First-principles data

Within transition-state theory on r2SCAN+rVV10, the reaction O-H* + Ru(dmbd)(CO)3 → O-Ru(CO)3(dmbd·H)* (Ru(dmbd)(CO)3 = tricarbonyl(2,3-dimethylbutadiene)ruthenium) on OH/4H-SiC(0001) (one OH on every first-layer Si) (0.98 nm² cell, gas at 10 Pa) (remark: this method missed its lab check on sticking probabilities; on the hexagonally stacked one of this polytype's two terraces; with estimated vibrations) is found to have a base-10 logarithm of the Arrhenius A factor for reaction from the adsorbed precursor state in s⁻¹ at 250 °C of 11.1 and a log10(k/s⁻¹) from the adsorbed state at 250 °C of -8.8.

The reaction Hf(NMe2)4 → C8H23HfN4* + H* (by C-H scission; Hf(NMe2)4 = tetrakis(dimethylamido)hafnium) at a full inhibitor layer of butanethiol (bound by BuSH → C4H9S* + ½ H2; 7.0 per nm²), less one molecule per cell, on bare Rh(111) (0.99 nm² cell, gas at 10 Pa) was studied in transition-state theory on r2SCAN+rVV10 (remark: not checked against measurements; a surface atom is drawn up, over an unknown barrier; from a constrained structure, not a true saddle; r2SCAN+rVV10's magnetism here may be an artefact; the reference layer relaxed to a lower form; with estimated vibrations), where its base-10 logarithm of the Arrhenius A factor for reaction from the adsorbed precursor state in s⁻¹ at 250 °C equals 8.5 and its log10(k/s⁻¹) from the adsorbed state at 250 °C equals -30.1.

The reaction Mo(PhEt)* + H2 → MoH(PhEt)* + H* (with that H on an atom that held the fragment) on amorphous WO3 with 4.1 OH per nm² (a model of tungsten's native oxide), carrying the product of Mo(PhEt)2 → Mo(PhEt)* + PhEt (1.46 nm² cell, gas at 10 Pa) was studied in transition-state theory on r2SCAN+rVV10 (remark: not checked against measurements; a higher saddle may lie on the way; a lower path may exist; a spin crossing wasn't calculated; one patch of a glass that a learned potential made; the precursor's own reaction is doubtful; with estimated vibrations), where its base-10 logarithm of the Arrhenius A factor for reaction from the adsorbed precursor state in s⁻¹ at 250 °C equals 12.6 and its log10(k/s⁻¹) from the adsorbed state at 250 °C equals 2.4.

Within transition-state theory on r2SCAN+rVV10, the reaction [C4H9S]* + Hf(OtBu)4 → OtBu* + [C4H9S]Hf(OtBu)3 (Hf(OtBu)4 = tetrakis(tert-butoxo)hafnium) at a full inhibitor layer of butanethiol (bound by BuSH → C4H9S* + ½ H2; 6.1 per nm²) on W(110) (clean surface) (1.48 nm² cell, gas at 10 Pa) (remark: not checked against measurements; a surface atom is drawn up, over an unknown barrier; an inhibitor lifts off the surface, over an unknown barrier; from a constrained structure, not a true saddle; with estimated vibrations) is found to have a base-10 logarithm of the Arrhenius A factor for reaction from the adsorbed precursor state in s⁻¹ at 250 °C of 9.7 and a log10(k/s⁻¹) from the adsorbed state at 250 °C of -74.4.

The reaction [C5H14NSi]* + Ru(acac)3 → acac* + [C5H14NSi]Ru(acac)2* (Ru(acac)3 = tris(acetylacetonato)ruthenium) at a full inhibitor layer of (dimethylamino)trimethylsilane (bound by SiMe3(NMe2) → SiC5H14N* + ½ H2; 1.9 per nm²) on bare Ru(0001) (1.57 nm² cell, gas at 10 Pa) was studied in transition-state theory on r2SCAN+rVV10 (remark: not checked against measurements; from a constrained structure, not a true saddle; with estimated vibrations), where its base-10 logarithm of the Arrhenius A factor for reaction from the adsorbed precursor state in s⁻¹ at 250 °C equals 8.6 and its log10(k/s⁻¹) from the adsorbed state at 250 °C equals -25.2.

The reaction Ru(cymene)(chd) → Ru(cymene)* + chd* (Ru(cymene)(chd) = (1,3-cyclohexadiene)(p-cymene)ruthenium) on Mo(110) (clean surface) (1.12 nm² cell, gas at 10 Pa) was studied in transition-state theory on r2SCAN+rVV10 (remark: this method missed its lab check on sticking probabilities; a higher saddle may lie on the way; crowded by its periodic images; the adsorbed molecule has a nearly broken bond; with estimated vibrations), where its base-10 logarithm of the Arrhenius A factor for reaction from the adsorbed precursor state in s⁻¹ at 250 °C equals 12.4 and its log10(k/s⁻¹) from the adsorbed state at 250 °C equals -6.5.

The reaction MoO2Cl2 → MoO2Cl* + Cl* at a full inhibitor layer of 3-hexyne (bound by hexyne + H* → C6H11*; 2.8 per nm²), less one molecule per cell, on native cobalt oxide, modelled as wurtzite CoO(0001) with 5.7 bridging OH/nm² (1.40 nm² cell, gas at 10 Pa) was studied in transition-state theory on r2SCAN+rVV10 (remark: not checked against measurements; a lower path may exist; a surface atom is drawn up, over an unknown barrier; from a constrained structure, not a true saddle; the rate leaves out the wait in a deeper state, so may be far too fast; the reference layer relaxed to a lower form; the top may be a constrained point on the way into the layer; with estimated vibrations), where its base-10 logarithm of the Arrhenius A factor for reaction from the adsorbed precursor state in s⁻¹ at 400 °C equals 13.6 and its log10(k/s⁻¹) from the adsorbed state at 400 °C equals -2.5.

Within transition-state theory on r2SCAN+rVV10, the reaction Mo(PhEt)(PhEt·H)* + H2 → Mo(PhEt·H)(H2)* + PhEt (with the co-reactant's H-H bond parted) on methylated amorphous SiO2 (a model of SiOCH), with 2.8 Si-CH3 and 1.4 OH per nm², carrying the product of O-H* + Mo(PhEt)2 → O-Mo(PhEt)(PhEt·H)* (1.45 nm² cell, gas at 10 Pa) (remark: not checked against measurements; a lower path may exist; an approximate top, which may be no true saddle; its electronic state is in doubt; one patch of a glass that a learned potential made; the precursor's own reaction is doubtful; the slab may have a lower form; with estimated vibrations) is found to have a base-10 logarithm of the Arrhenius A factor for reaction from the adsorbed precursor state in s⁻¹ at 250 °C of 10.8 and a log10(k/s⁻¹) from the adsorbed state at 250 °C of -0.7.

The reaction O-H* + SiH2Cl2 → O-SiH2Cl* + HCl on amorphous Al2O3 surface bearing 7.2 OH groups per nm² (1.11 nm² cell, gas at 10 Pa) was studied in transition-state theory on r2SCAN+rVV10 (remark: this method missed its lab check on sticking probabilities; a lower path may exist; an adduct forms first, over the path's highest saddle; includes a surface proton's move; one patch of a glass that a learned potential made; other bonds change too; the saddle covers only part of the step; the slab has a lower form), where its base-10 logarithm of the Arrhenius A factor for reaction from the adsorbed precursor state in s⁻¹ at 250 °C equals 12.7.

The reaction Si-H* + MoCl5 → Si-MoCl4* + HCl on H/Si0.5Ge0.5(100)-(2×1) (two H per dimer, one on each atom) (1.22 nm² cell, gas at 10 Pa) was studied in transition-state theory on r2SCAN+rVV10 (remark: this method missed its lab check on sticking probabilities; one random arrangement of the alloy; with estimated vibrations), where its base-10 logarithm of the Arrhenius A factor for reaction from the adsorbed precursor state in s⁻¹ at 250 °C equals 12.5 and its log10(k/s⁻¹) from the adsorbed state at 250 °C equals 5.9.

Within transition-state theory on r2SCAN+rVV10, the reaction Ru(EtCp)2 → C14H17Ru* + H* (by C-H scission; Ru(EtCp)2 = bis(ethylcyclopentadienyl)ruthenium) at a full inhibitor layer of aniline (bound by aniline → C6H6N* + H*; 2.7 per nm²), less one molecule per cell, on NiSi(010) (bare, space group Pnma, shortest axis b) (1.13 nm² cell, gas at 10 Pa) (remark: not checked against measurements; crowded by its periodic images; the slab has a lower form; with estimated vibrations) is found to have a base-10 logarithm of the Arrhenius A factor for reaction from the adsorbed precursor state in s⁻¹ at 250 °C of 13.0 and a log10(k/s⁻¹) from the adsorbed state at 250 °C of 0.9.

The reaction MoOCl4 → MoOCl3* + Cl* on aminated monoclinic HfO2(001), with 3.8 bridging NH2 and 3.8 bridging OH per nm² (1.06 nm² cell, gas at 10 Pa) was studied in transition-state theory on r2SCAN+rVV10 (remark: this method missed its lab check on sticking probabilities; the saddle may be that of another motion; the slab has a lower form), where its base-10 logarithm of the Arrhenius A factor for reaction from the adsorbed precursor state in s⁻¹ at 250 °C equals 12.2 and its log10(k/s⁻¹) from the adsorbed state at 250 °C equals 11.8.

Within transition-state theory on r2SCAN+rVV10, the reaction [C8H17S]* + Ru(tmm)(CO)3 → [C8H17S]Ru(tmm)(CO)2* + CO (Ru(tmm)(CO)3 = tricarbonyl(trimethylenemethane)ruthenium) at a full inhibitor layer of 1-octanethiol (bound by OctSH → C8H17S* + ½ H2; 6.1 per nm²) on bare Cu(111) (1.48 nm² cell, gas at 10 Pa) (remark: not checked against measurements; from a constrained structure, not a true saddle; with estimated vibrations) is found to have a base-10 logarithm of the Arrhenius A factor for reaction from the adsorbed precursor state in s⁻¹ at 250 °C of 12.6 and a log10(k/s⁻¹) from the adsorbed state at 250 °C of -77.3.

The reaction CoCp2 → Co(C5H5)* + C5H5* (CoCp2 = bis(cyclopentadienyl)cobalt) at a full inhibitor layer of aniline (bound by aniline → C6H6N* + ½ H2; 2.0 per nm²), less one molecule per cell, on bare Co(0001) (1.47 nm² cell, gas at 10 Pa) was studied in transition-state theory on r2SCAN+rVV10 (remark: not checked against measurements; from a constrained structure, not a true saddle; the top may be a constrained point on the way into the layer; with estimated vibrations), where its base-10 logarithm of the Arrhenius A factor for reaction from the adsorbed precursor state in s⁻¹ at 250 °C equals 11.6 and its log10(k/s⁻¹) from the adsorbed state at 250 °C equals 6.4.

The reaction [C4H7O2]* + MoCl5 → Cl* + [C4H7O2]MoCl4* at a full inhibitor layer of butanoic acid (bound by nPrCOOH → C4H7O2* + ½ H2; 5.6 per nm²), less one molecule per cell, on bare TiN(100) surface (1.78 nm² cell, gas at 10 Pa) was studied in transition-state theory on r2SCAN+rVV10 (remark: not checked against measurements; from a constrained structure, not a true saddle; the adsorbed precursor is ionized, so this holds only at about one per cell; the top lies beyond the product, and no barrier on the way was located; with estimated vibrations), where its base-10 logarithm of the Arrhenius A factor for reaction from the adsorbed precursor state in s⁻¹ at 400 °C equals 10.8.

The reaction Ru(CO)3(chd·H)* + H2 → Ru(CO)2(chd·H)(H2)* + CO on amorphous TiO2 with 4.1 OH per nm², carrying the product of O-H* + Ru(chd)(CO)3 → O-Ru(CO)3(chd·H)* (1.46 nm² cell, gas at 10 Pa) was studied in transition-state theory on r2SCAN+rVV10 (remark: not checked against measurements; a lower path may exist; one patch of a glass that a learned potential made; the ligand could probably leave far faster unaided; with estimated vibrations), where its base-10 logarithm of the Arrhenius A factor for reaction from the adsorbed precursor state in s⁻¹ at 250 °C equals 12.2 and its log10(k/s⁻¹) from the adsorbed state at 250 °C equals -2.3.

Within transition-state theory on r2SCAN+rVV10, the reaction [C6H6N]* + Ru(tmm)(CO)3 → [C6H6N]Ru(tmm)(CO)2* + CO (Ru(tmm)(CO)3 = tricarbonyl(trimethylenemethane)ruthenium) at a full inhibitor layer of aniline (bound by aniline + OH* → C6H6N* + H2O; 2.7 per nm²), less one molecule per cell, on amorphous MoO3 surface bearing 4.1 OH groups per square nanometer, a model of the native oxide on Mo metal (1.46 nm² cell, gas at 10 Pa) (remark: not checked against measurements; a structure isn't fully relaxed; from a constrained structure, not a true saddle; one patch of a glass that a learned potential made; with estimated vibrations) is found to have a base-10 logarithm of the Arrhenius A factor for reaction from the adsorbed precursor state in s⁻¹ at 250 °C of 13.2 and a log10(k/s⁻¹) from the adsorbed state at 250 °C of -7.3.

The reaction [C4H7O]* + Ru(tmm)(CO)3 → [C4H7O]Ru(tmm)(CO)2* + CO (Ru(tmm)(CO)3 = tricarbonyl(trimethylenemethane)ruthenium) at a full inhibitor layer of butanal (bound by butanal → C4H7O* + ½ H2; 5.4 per nm²), less one molecule per cell, on bare Pt(111) (1.67 nm² cell, gas at 10 Pa) was studied in transition-state theory on r2SCAN+rVV10 (remark: not checked against measurements; an unconfirmed saddle; the reference layer relaxed to a lower form; with estimated vibrations), where its base-10 logarithm of the Arrhenius A factor for reaction from the adsorbed precursor state in s⁻¹ at 250 °C equals 11.8.

The reaction O-H* + RuO4 → O-RuO3(OH)* on amorphous InGaZnO4 surface bearing 6.9 OH groups per nm² (1.16 nm² cell, gas at 10 Pa) was studied in transition-state theory on r2SCAN+rVV10 (remark: this method missed its lab check on sticking probabilities; one patch of a glass that a learned potential made; the slab has a lower form; with estimated vibrations), where its base-10 logarithm of the Arrhenius A factor for reaction from the adsorbed precursor state in s⁻¹ at 250 °C equals 12.9 and its log10(k/s⁻¹) from the adsorbed state at 250 °C equals 2.0.

Within transition-state theory on r2SCAN+rVV10, the reaction Ti(NMe2)4 → Ti(NMe2)3* + NMe2* (Ti(NMe2)4 = tetrakis(dimethylamido)titanium) on OH-terminated disordered RuO2 layer on Ru(0001) at 3.8 OH/nm², modelling native ruthenium oxide (1.57 nm² cell, gas at 10 Pa) (remark: this method missed its lab check on sticking probabilities; includes a change of the surface's moments; includes a rearrangement of the surface; one patch of a glass that a learned potential made; other bonds change too; with estimated vibrations) is found to have a base-10 logarithm of the Arrhenius A factor for reaction from the adsorbed precursor state in s⁻¹ at 250 °C of 12.4 and a log10(k/s⁻¹) from the adsorbed state at 250 °C of -0.1.

The reaction N-H* + Ru(dmbd)(CO)3 → N-Ru(CO)3(dmbd·H)* (Ru(dmbd)(CO)3 = tricarbonyl(2,3-dimethylbutadiene)ruthenium) on β-Si3N4(0001) (surface groups per nm²: 6.0 Si-H, 6.0 NH) (1.50 nm² cell, gas at 10 Pa) was studied in transition-state theory on r2SCAN+rVV10 (remark: this method missed its lab check on sticking probabilities; a lower path may exist; with estimated vibrations), where its base-10 logarithm of the Arrhenius A factor for reaction from the adsorbed precursor state in s⁻¹ at 250 °C equals 13.3 and its log10(k/s⁻¹) from the adsorbed state at 250 °C equals -17.0.

Within transition-state theory on r2SCAN+rVV10, the reaction N-H* + MoO2Cl2 → N-MoOCl2(OH)* at a full inhibitor layer of butanethiol (bound by BuSH + NH2* → C4H9S* + NH3; 3.4 per nm²), less one molecule per cell, on Si(100)-(2×1) surface with one NH2 and one H per dimer and all NH2 groups aligned on one side of the row (1.18 nm² cell, gas at 10 Pa) (remark: not checked against measurements; with estimated vibrations) is found to have a base-10 logarithm of the Arrhenius A factor for reaction from the adsorbed precursor state in s⁻¹ at 400 °C of 10.1 and a log10(k/s⁻¹) from the adsorbed state at 400 °C of -3.6.